Compound & Space group & Method & Result \\
\hline
LiEuSb & P-6m2 & r2SCAN+rVV10 & mass density 5.84 g/cm3; energy above the convex hull of competing phases 119 meV/atom; crystal binding energy relative to isolated atoms 3.27 eV/atom; DOS(E$_{F}$) 0.56 per eV per atom \\
nickel manganese selenide (NiMnSe$_{2}$) & #166 & r2SCAN meta-GGA & mass density 6.29 g/cm3; energy above the convex hull of competing phases 44 meV/atom; crystal binding energy relative to isolated atoms 3.83 eV/atom; DOS(E$_{F}$) 0.03 per eV per atom \\
Rb-Sn-Bi compound Rb$_{2}$SnBi$_{2}$ & #72 & GGA-PBE & mass density 4.92 g/cm3; energy above the convex hull of competing phases 9 meV/atom; crystal binding energy relative to isolated atoms 2.24 eV/atom \\
tantalum oxide (Ta$_{3}$O$_{4}$) & #162 & r2SCAN meta-GGA & mass density 11.35 g/cm3; energy above the convex hull of competing phases 207 meV/atom; crystal binding energy relative to isolated atoms 7.28 eV/atom \\
IrF5 & Cmcm & GGA-PBE & mass density 3.85 g/cm3; energy above the convex hull of competing phases 57 meV/atom; crystal binding energy relative to isolated atoms 3.59 eV/atom \\
cesium strontium vanadium oxide (Cs$_{4}$SrV$_{2}$O$_{8}$) & #166 & GGA-PBE & mass density 3.81 g/cm3; energy above the convex hull of competing phases -42 meV/atom; crystal binding energy relative to isolated atoms 5.08 eV/atom \\
cesium copper titanium selenide (Cs$_{2}$Cu$_{2}$TiSe$_{4}$) & #132 & r2SCAN+rVV10 & mass density 5.20 g/cm3; energy above the convex hull of competing phases -61 meV/atom; crystal binding energy relative to isolated atoms 3.99 eV/atom \\
VTcCl6 & P2/m & r2SCAN+U+rVV10 & mass density 3.45 g/cm3; energy above the convex hull of competing phases 70 meV/atom; DOS(E$_{F}$) 0.12 per eV per atom \\